First-principles data

compound; space group; theory; result
CaCrAl₁₁; C2/m, No. 12; r²SCAN; "EFG Vzz (Ca) -1.23 ×10²¹ V/m²; ηQ(Ca) 0.38; magnitude of the Ca quadrupole coupling constant 1.21 MHz; highest pure quadrupole resonance frequency of calcium 0.255 MHz; EFG Vzz (Cr) 1.27 ×10²¹ V/m²; ηQ(Cr) 0.37"
CrSn(SO₄)₂; C2/m, No. 12; r2SCAN+U; "EFG Vzz (Cr) -9.37 ×10²¹ V/m²; ηQ(Cr) 0.11; magnitude of the Cr quadrupole coupling constant 34.0 MHz; highest pure quadrupole resonance frequency of chromium 17.0 MHz; EFG Vzz (Sn) -6.32 ×10²¹ V/m²; ηQ(Sn) 0.35"
Rb₂Na₂SI₂; I4/mmm, No. 139; r2SCAN+rVV10; "EFG Vzz (Rb) -5.20 ×10²¹ V/m²; ηQ(Rb) 0.00; magnitude of the Rb quadrupole coupling constant 16.8 MHz; highest pure quadrupole resonance frequency of rubidium 8.39 MHz; EFG Vzz (Na) -3.40 ×10²¹ V/m²; ηQ(Na) 0.00"
AgIn₆Sn₂; C2/m, No. 12; r²SCAN; "EFG Vzz (Ag) -4.40 ×10²¹ V/m²; ηQ(Ag) 0.77; EFG Vzz (Sn) -6.74 ×10²¹ V/m²; ηQ(Sn) 0.05"